Simulation summary

Compound, Space group, System, Method, Remark, Result
oxygen interstitial close to the amorphous La2O3/amorphous SiO2 interface, -, "5.3 Å into the amorphous La2O3 from interface 1, bonded to 3 La + 1 O at charge +2, bonded to 4 La at charge -2", r2SCAN meta-GGA, one site in one model; the same calculation in HSE06 missed its lab check, "E_t − E_v (+2/0), a-La2O3 0.61 eV"
monolayer CuSbP2Se6 with a CuInP2S6-type structure, -, "relaxed from a polar start, dipole pointing up", r2SCAN+rVV10, another form is lower than the polar one, lattice constant 6.517 Å
hexagonal MoC (molybdenum monocarbide), P-6m2, "Cr solute, rich limits set by the pure elements or spontaneous vacancies, ignoring other compounds", optB86b-vdW on r2SCAN geometries, the same calculation in r2SCAN missed its lab check, "equilibrium E_a for Mo-vacancy-assisted diffusion from the ground-state site, Mo-rich 9.12 eV; equilibrium E_a for Mo-vacancy-assisted diffusion from the ground-state site, C-rich 8.67 eV"
transition state of the gas-phase abstraction Ru(cymene)(chd) + OH → Ru(cyclo[CH2CHCHCHCHCH])(cymene) + H2O, -, "doublet path; chd: 1,3-cyclohexadiene, cymene: p-cymene", ωB97X-D3(BJ), -, length of the breaking C–H bond 1.13 Å; Mayer bond order for the C-H bond being cleaved 0.85; distance between the O and H atoms of the bond being made 1.75 Å; MBO(O···H) for the bond being formed 0.12
"rutile GeO2:Ti (P42/mnm) with Ti_Ge on 4.17% of Ge sites, 1.5×10²¹ cm⁻³", -, "periodic array of neutral dopants, at the undoped r2SCAN lattice, no spin-orbit coupling", LAK on r2SCAN geometries, not checked against measurements, "calculated centre of gravity of the impurity band in the band gap above the top of the valence band 2.90 eV; calculated energy of the in-gap impurity band bottom with respect to the valence band edge 2.89 eV; calculated high-energy edge of the impurity band in the forbidden gap, measured from the top of the valence band 2.91 eV; fractional occupation of the impurity band in the band gap 0.0 %; in-gap IB weight on Ti 86 %; combined contribution of the sites adjacent to the Ti dopant to the in-gap defect band 2 %"
amorphous indium zinc oxide with an atomic In:Zn ratio of 1:2, -, "O atom (bonded to 1 In and 3 Zn at 1.96 to 2.18 Å), defect-free, quenched sample 4", r2SCAN with semicore states, such values missed their lab check; a learned potential made the glass, ¹⁷O C_Q -2.14 MHz
Si2CN4, Aea2, Ag on C's site, r2SCAN meta-GGA, this charge state isn't settled, distance between Ag and its nearest neighbor N in the +2 charge state 2.09 Å; off-centre displacement of the Ag atom at charge +2 1.60 Å; distance between Ag and its nearest neighbor N in the 0 charge state 1.95 Å; off-centre displacement of the Ag atom at charge 0 1.18 Å
alpha-aluminium oxide, R-3c, "H_i-Zn_Al complex, charge +1, spin 1/2, about C1 symmetry, nucleus: Al with 6 O at 1.82 to 1.98 Å, 1.89 Å from the atom with the most spin", PBEsol on HSE06 geometries, -, ²⁷Al nuclear quadrupole coupling constant (NQCC) -2.24 MHz; N↑ − N↓ in the atom's Voronoi cell -0.004 electrons